Calculated properties

[r2SCAN meta-GGA] ZrMoF6 (Fm-3m): atomic volume = 17.7 Å3/atom
[DFT (PBE)] CuAl3O6 (R3): magnetic moment per atom = 0.00 Bohr magnetons per atom
[r2SCAN+U] MnHf(BO3)2 (R-3): crystallographic density D_x = 5.65 g/cm³, energy above the convex hull of competing phases = -1 meV/atom
[r2SCAN+rVV10] Cs2HgSn (Cmcm): magnetic moment per atom = 0.00 Bohr magnetons per atom
[r2SCAN+rVV10] ordered Rb0.2K0.8I0.8Br0.2 (I4/m): magnetic moment per atom = 0.00 Bohr magnetons per atom
[r2SCAN meta-GGA] Zr2NiGa8 (P4/mmm): magnetic moment per atom = 0.00 Bohr magnetons per atom
[r2SCAN+rVV10] NaBiTi2O6 (Cmc21): crystallographic density D_x = 5.81 g/cm³, energy above the convex hull of competing phases = 19 meV/atom, cohesive energy E_c = 5.75 eV/atom [observed: Na0.5Bi0.5TiO3 (alloy, rhombohedral perovskite, R3c): density 6.01 g/cm³ (ceramic, X-ray density, powder XRD Rietveld)]
[r2SCAN meta-GGA] Na2BeGeO4 (Pc), no spin: E_form = -2.20 eV/atom
[r2SCAN meta-GGA] PbSb2F12 (Pa-3): crystallographic density D_x = 5.23 g/cm³, cohesive energy E_c = 3.75 eV/atom
[r2SCAN meta-GGA] YMn2B2 (I4/mmm): rigidity modulus = 106.4 GPa, E = 247 GPa
[r2SCAN+rVV10] Rb2CrBr4 (P4/mmm): crystallographic density D_x = 3.51 g/cm³, energy above the convex hull of competing phases = 36 meV/atom, cohesive energy E_c = 3.17 eV/atom
[DFT (PBE)] niter (KNO3): calculated smallest direct gap = 3.22 eV